DFT (LDA) run on Tl₂LiSbI₆ in Fm-3m, No. 225 finished: volume = 36 A^3/atom